| crystal | symmetry | system | functional | remark | density of states within about 0.4 eV of the Fermi level [states/eV per atom] |
|---|---|---|---|---|---|
| Ti2HfCN2 | P3m1 | vanadium dopant on a Ti site (next to 3 C and 3 N), 12.5% V | r²SCAN | - | 0.366 |
| CdGeS2 | Pm | - | r²SCAN | doubtful | 0.063 |
| TaNbN | P31m | point defect N_i[0], 27-atom cell | PBEsol | - | 0.435 |
| TaNb2C3 | P2/m | point defect V_C[0] (site 2 of 4), 24-atom cell | r²SCAN | - | 0.339 |
| WMo7N8 | Cm | point defect V_Mo[0] (site 5 of 5), 32-atom cell | PBEsol | - | 0.420 |
| Re3As2S3 | P-62m | point defect V_Re[0], 24-atom cell | PBEsol | - | 0.564 |
| C15 CaPt2 | - | point defect Au_Pt, 25% Au | TPSS | - | 0.520 |
| AlTaCSi | R3m | - | PBEsol | - | 0.275 |